Simulation summary

Q: What does r2SCAN+rVV10 shifted to the HSE06 gap give for RbYMgBr6 [P-31c]?
A: The refractive index extrapolated to infinite wavelength is 1.73, the electronic contribution to the dielectric constant is 3.00, the refractive index n (λ = 589 nm) is 1.77, the static electronic birefringence is 0.017, the birefringence value (Δn) at λ = 589 nm is 0.020 and the V$_d$ is 33.

Q: What does r2SCAN+rVV10 shifted to the HSE06 gap give for Tl2Ag2ThTe4 [C2/m]?
A: The refractive index extrapolated to infinite wavelength is 3.21, the electronic contribution to the dielectric constant is 10.3, the refractive index n (λ = 589 nm) is 4.01, the static electronic birefringence is 0.078, the birefringence value (Δn) at λ = 589 nm is 0.104 and the photon energy hν at the 1 per micron onset of direct absorption is 1.77 eV.

Task: estimate the r2SCAN shifted to the HSE06 gap result for InMo$_2$O$_7$F [P2/c].
Answer: refractive index extrapolated to infinite wavelength 2.09, electronic contribution to the dielectric constant 4.37, refractive index n (λ = 589 nm) 2.16, static electronic birefringence 0.033, birefringence value (Δn) at λ = 589 nm 0.045 and V$_d$ 23

Task: estimate the r2SCAN shifted to the HSE06 gap result for K2Cd(TeO3)2 [R-3m].
Answer: refractive index extrapolated to infinite wavelength 1.84, electronic contribution to the dielectric constant 3.40, refractive index n (λ = 589 nm) 1.89, static electronic birefringence 0.158, birefringence value (Δn) at λ = 589 nm 0.178 and V$_d$ 28

Task: estimate the r2SCAN shifted to the HSE06 gap result for Zn2Ti3O8 [R-3m].
Answer: refractive index extrapolated to infinite wavelength 2.22, electronic contribution to the dielectric constant 4.92, refractive index n (λ = 589 nm) 2.30, static electronic birefringence 0.238, birefringence value (Δn) at λ = 589 nm 0.268 and V$_d$ 19

Task: estimate the r2SCAN shifted to the HSE06 gap result for YCuSe$_2$ [P$\bar{4}$2$_1$m].
Answer: refractive index extrapolated to infinite wavelength 2.73, electronic contribution to the dielectric constant 7.43, refractive index n (λ = 589 nm) 3.07, static electronic birefringence 0.135, birefringence value (Δn) at λ = 589 nm 0.128 and photon energy hν at the 1 per micron onset of direct absorption 2.22 eV

Task: estimate the r2SCAN+rVV10 shifted to the HSE06 gap result for Tl$_2$Ag$_2$ZrSe$_4$ [C2/m].
Answer: refractive index extrapolated to infinite wavelength 3.29, electronic contribution to the dielectric constant 10.8, refractive index n (λ = 589 nm) 4.35, static electronic birefringence 0.286, birefringence value (Δn) at λ = 589 nm 1.244 and photon energy hν at the 1 per micron onset of direct absorption 1.12 eV

Q: What does r2SCAN+U shifted to the HSE06 gap give for CsCeCu2Cl8 [C2/m]?
A: The refractive index extrapolated to infinite wavelength is 1.74, the electronic contribution to the dielectric constant is 3.04, the refractive index n (λ = 589 nm) is 2.10, the static electronic birefringence is 0.211, the birefringence value (Δn) at λ = 589 nm is 0.943 and the photon energy hν at the 1 per micron onset of direct absorption is 2.18 eV.

Task: estimate the r2SCAN shifted to the HSE06 gap result for Sr4RuNbO8 [Cmmm].
Answer: refractive index extrapolated to infinite wavelength 2.18, electronic contribution to the dielectric constant 4.76, refractive index n (λ = 589 nm) 2.03, static electronic birefringence 0.120, birefringence value (Δn) at λ = 589 nm 0.258 and photon energy hν at the 1 per micron onset of direct absorption 1.96 eV

Q: What does r2SCAN+rVV10 shifted to the HSE06 gap give for K$_3$SiSe$_3$ [C2/m]?
A: The refractive index extrapolated to infinite wavelength is 2.04, the electronic contribution to the dielectric constant is 4.15, the refractive index n (λ = 589 nm) is 2.13, the static electronic birefringence is 0.081, the birefringence value (Δn) at λ = 589 nm is 0.090 and the V$_d$ is 15.

Task: estimate the r2SCAN+U shifted to the HSE06 gap result for NiMnCr$_2$O$_6$ [R3].
Answer: refractive index extrapolated to infinite wavelength 2.44, electronic contribution to the dielectric constant 5.97, refractive index n (λ = 589 nm) 2.62, static electronic birefringence 0.010, birefringence value (Δn) at λ = 589 nm 0.014 and V$_d$ 8.4

Task: estimate the r2SCAN+rVV10 shifted to the HSE06 gap result for C$_{15}$H$_{14}$N$_2$O$_3$ [C2/c].
Answer: refractive index extrapolated to infinite wavelength 1.76, electronic contribution to the dielectric constant 3.08, refractive index n (λ = 589 nm) 1.81, static electronic birefringence 0.335, birefringence value (Δn) at λ = 589 nm 0.383 and V$_d$ 20

Task: estimate the r2SCAN shifted to the HSE06 gap result for Ba3Ga2(HPO3)6 [R-3].
Answer: refractive index extrapolated to infinite wavelength 1.65, electronic contribution to the dielectric constant 2.72, refractive index n (λ = 589 nm) 1.67, static electronic birefringence 0.005, birefringence value (Δn) at λ = 589 nm 0.005 and V$_d$ 67

Task: estimate the r2SCAN shifted to the HSE06 gap result for RbPaV$_2$O$_8$ [P$\bar{3}$m1].
Answer: refractive index extrapolated to infinite wavelength 1.86, electronic contribution to the dielectric constant 3.46, refractive index n (λ = 589 nm) 1.91, static electronic birefringence 0.072, birefringence value (Δn) at λ = 589 nm 0.070 and V$_d$ 23

Q: What does r2SCAN+rVV10 shifted to the HSE06 gap give for Cs$_2$TcI$_4$Br$_2$ [C2/m]?
A: The refractive index extrapolated to infinite wavelength is 2.24, the electronic contribution to the dielectric constant is 5.00, the refractive index n (λ = 589 nm) is 2.84, the static electronic birefringence is 0.177, the birefringence value (Δn) at λ = 589 nm is 0.933 and the photon energy hν at the 1 per micron onset of direct absorption is 2.09 eV.

Q: What does r2SCAN+rVV10 shifted to the HSE06 gap give for Cs$_5$PaS$_5$ [C2]?
A: The refractive index extrapolated to infinite wavelength is 1.97, the electronic contribution to the dielectric constant is 3.88, the refractive index n (λ = 589 nm) is 2.06, the static electronic birefringence is 0.069, the birefringence value (Δn) at λ = 589 nm is 0.084 and the V$_d$ is 13.

Q: What does r2SCAN+U shifted to the HSE06 gap give for MgTi4O8 [P1]?
A: The refractive index extrapolated to infinite wavelength is 2.38, the electronic contribution to the dielectric constant is 5.64, the refractive index n (λ = 589 nm) is 2.21, the static electronic birefringence is 0.326, the birefringence value (Δn) at λ = 589 nm is 1.350 and the photon energy hν at the 1 per micron onset of direct absorption is 1.57 eV.

Task: estimate the r2SCAN+rVV10 shifted to the HSE06 gap result for C25H31O2Rh [P1].
Answer: refractive index extrapolated to infinite wavelength 1.77, electronic contribution to the dielectric constant 3.15, refractive index n (λ = 589 nm) 1.82, static electronic birefringence 0.193, birefringence value (Δn) at λ = 589 nm 0.230 and V$_d$ 23

Q: What does r2SCAN shifted to the HSE06 gap give for EuTiSbO6 [#149]?
A: The refractive index extrapolated to infinite wavelength is 1.99, the electronic contribution to the dielectric constant is 3.95, the refractive index n (λ = 589 nm) is 2.05, the static electronic birefringence is 0.062, the birefringence value (Δn) at λ = 589 nm is 0.065 and the V$_d$ is 19.

Task: estimate the r2SCAN+rVV10 shifted to the HSE06 gap result for C3H9NO3S [P212121].
Answer: refractive index extrapolated to infinite wavelength 1.58, electronic contribution to the dielectric constant 2.51, refractive index n (λ = 589 nm) 1.60, static electronic birefringence 0.018, birefringence value (Δn) at λ = 589 nm 0.018 and V$_d$ 77

Task: estimate the r2SCAN+rVV10 shifted to the HSE06 gap result for Ca$_2$SeCl$_2$ [R$\bar{3}$m].
Answer: refractive index extrapolated to infinite wavelength 1.89, electronic contribution to the dielectric constant 3.56, refractive index n (λ = 589 nm) 1.94, static electronic birefringence 0.041, birefringence value (Δn) at λ = 589 nm 0.049 and V$_d$ 26

Q: What does r2SCAN+rVV10 shifted to the HSE06 gap give for SrB$_2$Cl$_8$ [C2/c]?
A: The refractive index extrapolated to infinite wavelength is 1.70, the electronic contribution to the dielectric constant is 2.89, the refractive index n (λ = 589 nm) is 1.72, the static electronic birefringence is 0.021, the birefringence value (Δn) at λ = 589 nm is 0.023 and the V$_d$ is 53.

Q: What does r2SCAN+rVV10 shifted to the HSE06 gap give for Ra$_3$Ti$_2$S$_7$ [I4/mmm]?
A: The refractive index extrapolated to infinite wavelength is 3.22, the electronic contribution to the dielectric constant is 10.3, the refractive index n (λ = 589 nm) is 3.67, the static electronic birefringence is 0.328, the birefringence value (Δn) at λ = 589 nm is 0.213 and the photon energy hν at the 1 per micron onset of direct absorption is 0.81 eV.

Task: estimate the r2SCAN shifted to the HSE06 gap result for pyrochlore La$_2$Sn$_2$O$_7$.
Answer: refractive index extrapolated to infinite wavelength 1.98, electronic contribution to the dielectric constant 3.92, refractive index n (λ = 589 nm) 2.02, V$_d$ 38, photon energy hν at the 1 per micron onset of direct absorption 4.90 eV and computed energy difference ΔE (absorption onset minus band gap) 0.49 eV

Task: estimate the r2SCAN+rVV10 shifted to the HSE06 gap result for C$_5$H$_{12}$GaN [P2$_1$/c].
Answer: refractive index extrapolated to infinite wavelength 1.63, electronic contribution to the dielectric constant 2.67, refractive index n (λ = 589 nm) 1.65, static electronic birefringence 0.016, birefringence value (Δn) at λ = 589 nm 0.018 and V$_d$ 50

Q: What does r2SCAN+rVV10 shifted to the HSE06 gap give for Rb2AsI5 [I4mm]?
A: The refractive index extrapolated to infinite wavelength is 2.19, the electronic contribution to the dielectric constant is 4.81, the refractive index n (λ = 589 nm) is 2.44, the static electronic birefringence is 0.320, the birefringence value (Δn) at λ = 589 nm is 0.501 and the V$_d$ is 4.4.

Q: What does r2SCAN+rVV10 shifted to the HSE06 gap give for KPrS2 [R-3m]?
A: The refractive index extrapolated to infinite wavelength is 2.17, the electronic contribution to the dielectric constant is 4.70, the refractive index n (λ = 589 nm) is 2.28, the static electronic birefringence is 0.118, the birefringence value (Δn) at λ = 589 nm is 0.148 and the V$_d$ is 14.

Task: estimate the r2SCAN+rVV10 shifted to the HSE06 gap result for Cs2HgTe [Fm-3m].
Answer: refractive index extrapolated to infinite wavelength 2.39, electronic contribution to the dielectric constant 5.71, refractive index n (λ = 589 nm) 2.80, photon energy hν at the 1 per micron onset of direct absorption 2.68 eV, computed energy difference ΔE (absorption onset minus band gap) 0.25 eV and photon energy hν at the 10 per micron onset of direct absorption 2.69 eV

Q: What does r2SCAN+rVV10 shifted to the HSE06 gap give for C$_2$H$_6$N$_2$O$_2$ [P2$_1$/c]?
A: The refractive index extrapolated to infinite wavelength is 1.59, the electronic contribution to the dielectric constant is 2.52, the refractive index n (λ = 589 nm) is 1.60, the static electronic birefringence is 0.194, the birefringence value (Δn) at λ = 589 nm is 0.204 and the V$_d$ is 54.

Task: estimate the r2SCAN+rVV10 shifted to the HSE06 gap result for RbZnIF2 [Cmcm].
Answer: refractive index extrapolated to infinite wavelength 1.65, electronic contribution to the dielectric constant 2.71, refractive index n (λ = 589 nm) 1.67, static electronic birefringence 0.082, birefringence value (Δn) at λ = 589 nm 0.092 and V$_d$ 35

Q: What does r2SCAN shifted to the HSE06 gap give for RbZn$_2$(SeO$_3$)$_2$(OH) [P$\bar{1}$]?
A: The refractive index extrapolated to infinite wavelength is 1.73, the electronic contribution to the dielectric constant is 2.98, the refractive index n (λ = 589 nm) is 1.75, the static electronic birefringence is 0.106, the birefringence value (Δn) at λ = 589 nm is 0.114 and the V$_d$ is 42.

Task: estimate the r2SCAN+rVV10 shifted to the HSE06 gap result for Ba(PF$_6$)$_2$ [P1].
Answer: refractive index extrapolated to infinite wavelength 1.41, electronic contribution to the dielectric constant 1.98, refractive index n (λ = 589 nm) 1.41, static electronic birefringence 0.006, birefringence value (Δn) at λ = 589 nm 0.006 and V$_d$ 130